Relaxed structures from a DFT study of Cu on Ge's site at the 90° Shockley partial in Ge (Fd-3m)

They can include metastable forms and reference structures, such as a clean host or a free molecule. Learned potentials proposed many of the starting structures, and made any amorphous part.

The defect in the dipole's cell (CuGe575, charge -1), relaxed in r2SCAN:
576
Lattice="19.6666 -19.7399 -0.006 21.9507 19.7399 -0.0039 0 0 16.0607" pbc="T T T"
Ge 17.156 -13.588 0.025
Ge 24.102 -13.557 0.035
Ge 19.472 -12.756 0.023
Ge 26.369 -12.684 0.031
Ge 12.45 -10.295 0.021
Ge 7.799 -6.946 0.046
Ge 10.131 -6.041 0.042
Ge 36.996 0.356 -0.002
Ge 36.865 2.843 0.03
Ge 32.064 3.515 0.043
Ge 34.39 6.936 0.027
Ge 27.414 9.455 -0.002
Ge 29.753 10.29 0.028
Ge 15.828 12.703 0.038
Ge 22.71 12.744 0.026
Ge 18.096 13.563 0.028
Ge 25.022 13.566 0.037
Ge 21.93 -16.856 0.079
Ge 17.239 -16.057 0.051
Ge 10.12 -3.517 0.064
Ge 5.272 -2.868 0.1
Ge 33.151 -2.874 0.114
Ge 39.459 -0.429 0.061
Ge 9.038 3.033 0.113
Ge 4.533 3.73 0.09
Ge 32.056 6.04 0.055
Ge 17.997 16.013 0.07
Ge 24.917 16.027 0.072
Ge 20.258 16.867 0.06
Ge 2.576 0.422 0.169
Ge 4.933 -0.408 0.251
Ge 9.489 0.654 0.54
Ge 32.468 -0.492 0.581
Ge 11.864 0.671 1.491
Ge 30.229 -0.685 1.66
Ge 16.45 -0.414 1.774
Ge 18.811 0.412 1.844
Ge 29.775 -10.219 1.949
Ge 27.509 -6.205 1.942
Ge 27.555 -3.776 1.919
Ge 20.77 -3.704 1.918
Ge 13.731 -3.629 1.898
Ge 29.851 -3.069 1.918
Ge 16.134 -2.864 1.899
Ge 23.101 -2.862 1.918
Ge 23.359 -0.406 1.878
Ge 25.696 0.431 1.855
Ge 19.1 2.865 1.902
Ge 26.057 2.877 1.931
Ge 12.305 3.053 1.866
Ge 21.434 3.704 1.917
Ge 28.457 3.654 1.941
Ge 14.619 3.759 1.885
Ge 14.675 6.199 1.927
Ge 10.119 7.106 1.944
Ge 13.658 -13.598 2.04
Ge 20.646 -13.574 2.036
Ge 15.982 -12.754 2.03
Ge 22.94 -12.742 2.034
Ge 15.965 -10.279 2
Ge 22.906 -10.287 1.996
Ge 18.294 -9.46 1.991
Ge 11.286 -9.427 2.032
Ge 25.196 -9.445 1.99
Ge 32.085 -7.086 1.955
Ge 18.331 -6.993 1.955
Ge 25.213 -7.005 1.957
Ge 11.304 -6.915 2.037
Ge 20.661 -6.166 1.952
Ge 34.345 -6.215 2.034
Ge 13.662 -6.116 1.955
Ge 28.535 6.133 1.983
Ge 21.544 6.167 1.951
Ge 7.848 6.26 2.049
Ge 30.895 6.928 2.046
Ge 16.978 6.999 1.95
Ge 23.875 6.994 1.963
Ge 16.997 9.445 1.989
Ge 30.914 9.435 2.042
Ge 23.909 9.459 1.996
Ge 12.432 10.241 1.957
Ge 19.29 10.282 1.993
Ge 26.238 10.279 2.009
Ge 19.249 12.737 2.027
Ge 26.214 12.753 2.038
Ge 21.539 13.574 2.033
Ge 18.448 -16.861 2.062
Ge 20.745 -16.032 2.071
Ge 6.588 -6.144 2.058
Ge 34.268 -3.773 2.084
Ge 6.508 -3.669 2.092
Ge 36.502 -2.883 2.076
Ge 8.827 -2.767 2.109
Ge 1.406 -0.422 2.133
Ge 40.634 0.407 2.078
Ge 33.348 2.786 2.108
Ge 5.686 2.898 2.106
Ge 35.674 3.664 2.055
Ge 7.907 3.829 2.107
Ge 21.428 16.034 2.066
Ge 23.72 16.858 2.08
Ge 36.067 -0.437 2.168
Ge 6.054 0.447 2.275
Ge 8.432 -0.323 2.474
Ge 33.692 0.341 2.484
Ge 12.932 -0.309 3.576
Ge 29.226 0.319 3.693
Ge 26.846 -0.417 3.82
Ge 15.331 0.427 3.757
Ge 30.939 -3.919 3.935
Ge 17.281 -3.7 3.916
Ge 24.212 -3.691 3.932
Ge 19.641 -2.875 3.923
Ge 26.526 -2.868 3.917
Ge 12.561 -2.759 3.897
Ge 19.916 -0.42 3.87
Ge 22.261 0.428 3.891
Ge 29.633 2.773 3.932
Ge 15.668 2.875 3.885
Ge 22.559 2.881 3.929
Ge 17.989 3.695 3.913
Ge 24.917 3.711 3.941
Ge 11.256 3.938 3.899
Ge 11.261 6.34 3.939
Ge 13.576 7.041 3.942
Ge 17.177 -13.563 4.042
Ge 24.099 -13.56 4.048
Ge 19.489 -12.74 4.04
Ge 26.366 -12.689 4.045
Ge 12.452 -10.287 4.038
Ge 19.459 -10.278 4.004
Ge 26.336 -10.255 4.001
Ge 14.791 -9.452 4.005
Ge 21.77 -9.449 3.999
Ge 28.627 -9.442 3.96
Ge 14.824 -6.967 3.968
Ge 21.802 -6.988 3.966
Ge 28.629 -7.024 3.951
Ge 30.945 -6.318 3.954
Ge 17.177 -6.167 3.958
Ge 24.111 -6.15 3.961
Ge 18.091 6.155 3.952
Ge 25.026 6.176 3.973
Ge 34.402 6.947 4.045
Ge 20.404 6.99 3.962
Ge 27.378 6.981 3.99
Ge 13.578 9.46 3.965
Ge 20.435 9.45 3.994
Ge 27.411 9.463 4.018
Ge 15.865 10.279 3.997
Ge 22.746 10.282 4.005
Ge 29.751 10.298 4.047
Ge 15.828 12.718 4.039
Ge 22.711 12.745 4.033
Ge 18.101 13.572 4.037
Ge 25.023 13.568 4.047
Ge 21.926 -16.857 4.084
Ge 17.276 -16.025 4.071
Ge 7.798 -6.94 4.064
Ge 10.132 -6.04 4.057
Ge 10.121 -3.517 4.079
Ge 33.159 -3.001 4.129
Ge 5.275 -2.866 4.107
Ge 39.596 -0.414 4.136
Ge 2.563 0.42 4.143
Ge 37.231 0.417 4.139
Ge 36.916 2.881 4.072
Ge 9.037 3.033 4.127
Ge 32.079 3.531 4.089
Ge 4.53 3.727 4.099
Ge 32.065 6.052 4.065
Ge 17.997 16.025 4.074
Ge 24.92 16.03 4.079
Ge 20.267 16.867 4.083
Ge 4.925 -0.407 4.24
Ge 32.71 -0.628 4.601
Ge 9.488 0.655 4.554
Ge 11.861 0.671 5.507
Ge 30.347 -0.647 5.596
Ge 16.447 -0.413 5.796
Ge 20.777 -3.699 5.936
Ge 27.592 -3.742 5.929
Ge 13.73 -3.627 5.915
Ge 29.904 -3.032 5.925
Ge 16.133 -2.862 5.917
Ge 23.109 -2.857 5.937
Ge 23.401 -0.405 5.887
Ge 18.807 0.414 5.873
Ge 25.76 0.423 5.853
Ge 19.097 2.867 5.921
Ge 26.076 2.874 5.94
Ge 12.304 3.053 5.882
Ge 28.48 3.643 5.949
Ge 21.431 3.705 5.939
Ge 14.617 3.76 5.902
Ge 14.675 6.201 5.947
Ge 15.994 -12.745 6.048
Ge 15.971 -10.272 6.017
Ge 22.918 -10.273 6.012
Ge 29.775 -10.22 5.965
Ge 18.3 -9.453 6.008
Ge 11.288 -9.422 6.05
Ge 25.209 -9.43 6.005
Ge 32.088 -7.082 5.97
Ge 18.336 -6.988 5.972
Ge 25.232 -6.985 5.973
Ge 20.666 -6.161 5.97
Ge 27.532 -6.18 5.956
Ge 13.663 -6.113 5.971
Ge 28.543 6.127 5.991
Ge 21.542 6.167 5.969
Ge 16.978 7.002 5.962
Ge 23.871 6.997 5.983
Ge 10.118 7.106 5.959
Ge 16.999 9.448 5.997
Ge 23.907 9.463 6.012
Ge 12.432 10.244 5.973
Ge 19.293 10.282 6.004
Ge 26.235 10.283 6.028
Ge 19.258 12.736 6.032
Ge 21.551 13.568 6.046
Ge 18.482 -16.843 6.082
Ge 20.771 -16.015 6.088
Ge 13.668 -13.584 6.061
Ge 20.663 -13.558 6.052
Ge 22.955 -12.728 6.05
Ge 11.303 -6.911 6.053
Ge 34.36 -6.236 6.057
Ge 6.585 -6.138 6.073
Ge 34.299 -3.803 6.117
Ge 6.506 -3.664 6.106
Ge 36.528 -2.886 6.09
Ge 8.826 -2.765 6.123
Ge 40.776 0.435 6.106
Ge 33.385 2.775 6.129
Ge 5.68 2.898 6.119
Ge 35.702 3.682 6.08
Ge 7.903 3.828 6.121
Ge 7.846 6.26 6.064
Ge 30.903 6.927 6.062
Ge 30.917 9.436 6.055
Ge 26.211 12.757 6.054
Ge 21.447 16.024 6.075
Ge 23.736 16.857 6.093
Ge 1.492 -0.417 6.156
Ge 36.171 -0.429 6.203
Ge 6.039 0.445 6.28
Ge 8.422 -0.322 6.483
Ge 33.793 0.335 6.527
Ge 12.924 -0.309 7.593
Ge 29.327 0.328 7.695
Ge 26.919 -0.41 7.826
Ge 15.321 0.427 7.773
Ge 17.285 -3.696 7.932
Ge 24.234 -3.68 7.946
Ge 19.646 -2.872 7.939
Ge 26.555 -2.854 7.933
Ge 12.557 -2.759 7.913
Ge 19.941 -0.418 7.886
Ge 22.303 0.425 7.906
Ge 29.664 2.785 7.948
Ge 15.665 2.874 7.901
Ge 22.571 2.881 7.943
Ge 17.984 3.7 7.929
Ge 11.253 3.939 7.915
Ge 19.469 -10.268 8.021
Ge 26.343 -10.247 8.018
Ge 14.796 -9.446 8.021
Ge 21.78 -9.44 8.015
Ge 28.633 -9.432 7.976
Ge 14.826 -6.961 7.984
Ge 21.814 -6.979 7.981
Ge 28.64 -7.013 7.967
Ge 30.955 -6.303 7.97
Ge 17.181 -6.162 7.974
Ge 24.125 -6.139 7.977
Ge 30.965 -3.9 7.954
Ge 24.932 3.702 7.955
Ge 18.088 6.16 7.968
Ge 25.03 6.171 7.987
Ge 11.259 6.342 7.956
Ge 13.573 7.048 7.96
Ge 20.402 6.99 7.977
Ge 27.384 6.971 8.003
Ge 20.436 9.448 8.007
Ge 13.577 9.471 7.985
Ge 27.413 9.457 8.032
Ge 15.873 10.267 8.013
Ge 22.746 10.282 8.022
Ge 18.118 13.559 8.046
Ge 21.935 -16.851 8.107
Ge 17.302 -16.008 8.089
Ge 24.105 -13.553 8.065
Ge 17.194 -13.548 8.06
Ge 19.503 -12.729 8.055
Ge 26.372 -12.682 8.061
Ge 12.457 -10.28 8.055
Ge 7.795 -6.938 8.077
Ge 10.129 -6.038 8.072
Ge 10.117 -3.514 8.095
Ge 5.277 -2.865 8.127
Ge 39.708 -0.41 8.117
Ge 37.397 0.445 8.098
Ge 36.952 2.892 8.088
Ge 9.033 3.034 8.143
Ge 32.11 3.533 8.106
Ge 4.537 3.733 8.118
Ge 32.08 6.056 8.079
Ge 34.414 6.957 8.066
Ge 29.75 10.299 8.059
Ge 15.848 12.699 8.056
Ge 22.714 12.743 8.052
Ge 25.025 13.568 8.066
Ge 18.028 16.009 8.079
Ge 24.923 16.03 8.099
Ge 20.294 16.861 8.087
Ge 33.196 -3.018 8.158
Ge 2.595 0.428 8.181
Ge 4.944 -0.404 8.27
Ge 32.785 -0.644 8.646
Ge 9.476 0.655 8.569
Ge 11.853 0.67 9.522
Ge 30.427 -0.62 9.639
Ge 16.445 -0.413 9.804
Ge 20.788 -3.694 9.95
Ge 27.617 -3.726 9.949
Ge 13.728 -3.627 9.93
Ge 29.931 -2.997 9.941
Ge 16.131 -2.862 9.93
Ge 23.451 -0.404 9.907
Ge 18.806 0.415 9.875
Ge 25.839 0.414 9.885
Ge 19.099 2.868 9.932
Ge 12.3 3.051 9.897
Ge 21.433 3.708 9.95
Ge 14.614 3.758 9.916
Ge 15.978 -10.264 10.033
Ge 22.923 -10.268 10.029
Ge 29.78 -10.208 9.982
Ge 18.306 -9.447 10.024
Ge 25.215 -9.422 10.022
Ge 32.095 -7.05 9.996
Ge 18.341 -6.983 9.987
Ge 25.243 -6.976 9.99
Ge 20.673 -6.156 9.984
Ge 27.545 -6.165 9.973
Ge 13.662 -6.114 9.986
Ge 23.125 -2.852 9.951
Ge 26.094 2.87 9.956
Ge 28.497 3.628 9.973
Ge 28.55 6.118 10.006
Ge 14.674 6.198 9.96
Ge 21.543 6.17 9.983
Ge 16.975 7.001 9.982
Ge 23.874 6.995 9.996
Ge 10.121 7.115 9.976
Ge 16.998 9.447 10.02
Ge 23.907 9.461 10.027
Ge 12.433 10.267 9.994
Ge 19.296 10.272 10.018
Ge 26.237 10.28 10.042
Ge 19.263 12.721 10.046
Ge 18.481 -16.847 10.107
Ge 20.771 -16.015 10.109
Ge 13.687 -13.576 10.078
Ge 20.664 -13.557 10.071
Ge 16.006 -12.734 10.064
Ge 22.957 -12.725 10.068
Ge 11.288 -9.42 10.064
Ge 11.302 -6.91 10.068
Ge 34.384 -6.247 10.069
Ge 6.585 -6.141 10.091
Ge 34.338 -3.821 10.14
Ge 6.504 -3.666 10.126
Ge 36.563 -2.891 10.077
Ge 8.824 -2.765 10.142
Ge 36.371 -0.413 10.103
Ge 40.779 0.43 10.143
Ge 33.417 2.797 10.147
Ge 5.684 2.902 10.139
Ge 35.726 3.692 10.099
Ge 7.907 3.832 10.14
Ge 7.85 6.266 10.081
Ge 30.903 6.931 10.07
Ge 30.916 9.439 10.065
Ge 26.211 12.754 10.071
Ge 21.551 13.566 10.063
Ge 21.448 16.022 10.095
Ge 23.737 16.857 10.113
Ge 1.496 -0.416 10.184
Ge 6.043 0.448 10.312
Ge 34.075 0.39 10.404
Ge 8.423 -0.322 10.508
Ge 12.925 -0.309 11.606
Ge 29.48 0.3 11.815
Ge 15.324 0.427 11.786
Ge 17.284 -3.698 11.943
Ge 19.644 -2.873 11.948
Ge 12.557 -2.76 11.928
Ge 19.931 -0.418 11.885
Ge 27.007 -0.419 11.874
Ge 22.286 0.426 11.895
Ge 15.667 2.874 11.914
Ge 17.986 3.698 11.942
Ge 11.254 3.938 11.93
Ge 19.464 -10.274 12.037
Ge 26.356 -10.229 12.033
Ge 14.793 -9.449 12.036
Ge 21.776 -9.443 12.031
Ge 28.649 -9.4 11.991
Ge 14.825 -6.964 11.998
Ge 21.814 -6.981 11.996
Ge 28.671 -6.969 11.985
Ge 17.179 -6.165 11.988
Ge 30.986 -6.208 11.992
Ge 24.127 -6.139 11.993
Ge 31.014 -3.771 11.996
Ge 24.241 -3.68 11.961
Ge 26.568 -2.853 11.955
Ge 29.694 2.777 11.971
Ge 22.571 2.881 11.952
Ge 24.933 3.703 11.963
Ge 18.09 6.158 11.983
Ge 25.032 6.17 11.999
Ge 11.26 6.34 11.97
Ge 13.574 7.044 11.972
Ge 20.402 6.993 11.994
Ge 27.387 6.967 12.017
Ge 13.577 9.465 11.995
Ge 20.434 9.452 12.028
Ge 27.414 9.454 12.045
Ge 15.869 10.272 12.037
Ge 22.745 10.281 12.038
Ge 21.934 -16.851 12.127
Ge 17.281 -16.025 12.11
Ge 17.182 -13.563 12.078
Ge 24.109 -13.547 12.082
Ge 19.493 -12.737 12.074
Ge 26.378 -12.67 12.077
Ge 12.456 -10.281 12.068
Ge 7.797 -6.943 12.093
Ge 10.13 -6.04 12.089
Ge 10.117 -3.516 12.111
Ge 5.274 -2.866 12.147
Ge 36.931 2.857 12.121
Ge 32.113 3.54 12.141
Ge 4.538 3.736 12.136
Ge 32.078 6.056 12.075
Ge 34.405 6.955 12.073
Ge 29.752 10.293 12.075
Ge 15.837 12.706 12.09
Ge 22.711 12.743 12.071
Ge 18.118 13.54 12.054
Ge 25.022 13.568 12.083
Ge 18.023 15.979 12.08
Ge 24.919 16.03 12.119
Ge 20.285 16.85 12.108
Ge 33.282 -2.913 12.153
Ge 39.694 -0.425 12.155
Ge 2.576 0.424 12.219
Ge 37.373 0.401 12.151
Ge 9.035 3.033 12.159
Ge 4.932 -0.406 12.297
Ge 33.659 -0.504 12.648
Ge 9.482 0.654 12.588
Ge 11.858 0.67 13.538
Ge 16.448 -0.413 13.817
Ge 13.73 -3.628 13.944
Ge 16.133 -2.863 13.944
Ge 30.427 -0.584 13.921
Ge 35.989 -0.574 13.919
Ge 23.406 -0.408 13.893
Ge 18.81 0.414 13.886
Ge 25.77 0.414 13.854
Ge 19.099 2.867 13.946
Ge 12.304 3.052 13.912
Ge 14.617 3.758 13.93
Ge 15.956 -10.295 14.046
Ge 22.92 -10.273 14.043
Ge 29.774 -10.216 13.994
Ge 18.288 -9.468 14.037
Ge 25.211 -9.424 14.037
Ge 32.082 -7.071 13.997
Ge 18.329 -6.998 14
Ge 25.241 -6.979 14.005
Ge 20.661 -6.167 13.996
Ge 27.541 -6.161 13.992
Ge 13.662 -6.115 14.001
Ge 20.776 -3.703 13.959
Ge 27.616 -3.722 13.973
Ge 29.924 -2.973 14.008
Ge 23.11 -2.86 13.958
Ge 26.085 2.865 13.964
Ge 28.491 3.623 13.981
Ge 21.434 3.706 13.961
Ge 28.55 6.112 14.019
Ge 14.676 6.199 13.974
Ge 21.544 6.168 13.997
Ge 16.977 7 13.997
Ge 23.875 6.995 14.009
Ge 10.117 7.109 13.988
Ge 16.998 9.445 14.037
Ge 23.907 9.461 14.043
Ge 12.427 10.252 13.998
Ge 19.291 10.283 14.04
Ge 18.47 -16.857 14.122
Ge 20.761 -16.022 14.126
Ge 13.629 -13.642 14.082
Ge 20.658 -13.565 14.086
Ge 15.96 -12.778 14.075
Ge 22.952 -12.729 14.083
Ge 11.287 -9.425 14.079
Ge 11.303 -6.914 14.083
Ge 34.349 -6.235 14.101
Ge 6.586 -6.143 14.106
Ge 6.505 -3.668 14.141
Ge 36.556 -2.955 14.085
Ge 35.604 3.599 14.095
Ge 7.848 6.262 14.096
Ge 30.909 6.916 14.085
Ge 30.918 9.427 14.081
Ge 26.237 10.279 14.055
Ge 19.251 12.737 14.075
Ge 26.212 12.753 14.086
Ge 21.545 13.565 14.084
Ge 21.435 16.021 14.118
Ge 23.725 16.855 14.133
Ge 34.294 -3.803 14.178
Ge 8.825 -2.766 14.158
Ge 1.459 -0.421 14.223
Ge 40.722 0.418 14.191
Ge 33.292 2.595 14.153
Ge 5.684 2.899 14.155
Ge 7.906 3.829 14.155
Ge 6.044 0.446 14.329
Ge 8.426 -0.323 14.523
Cu 32.519 0.366 14.452
Ge 12.93 -0.31 15.621
Ge 29.117 0.319 15.819
Ge 15.329 0.426 15.8
Ge 12.56 -2.76 15.942
Ge 19.93 -0.42 15.9
Ge 26.771 -0.419 15.897
Ge 22.284 0.424 15.911
Ge 15.669 2.874 15.93
Ge 11.256 3.938 15.944
Ge 19.45 -10.291 16.049
Ge 26.341 -10.25 16.048
Ge 14.788 -9.456 16.049
Ge 21.763 -9.457 16.044
Ge 28.631 -9.432 16.006
Ge 14.823 -6.969 16.012
Ge 21.797 -6.996 16.009
Ge 28.639 -7.012 15.999
Ge 30.955 -6.303 16.004
Ge 17.176 -6.168 16.002
Ge 24.107 -6.155 16.005
Ge 30.975 -3.899 16.005
Ge 17.283 -3.7 15.958
Ge 24.208 -3.699 15.974
Ge 19.643 -2.875 15.963
Ge 26.518 -2.871 15.968
Ge 29.616 2.76 16.01
Ge 22.567 2.879 15.966
Ge 17.988 3.696 15.957
Ge 24.928 3.702 15.973
Ge 18.091 6.156 15.999
Ge 25.032 6.17 16.012
Ge 11.259 6.341 15.984
Ge 13.574 7.044 15.985
Ge 20.403 6.992 16.008
Ge 27.386 6.97 16.027
Ge 13.574 9.464 16.006
Ge 20.434 9.452 16.043
Ge 15.865 10.269 16.049
Ge 22.745 10.281 16.054
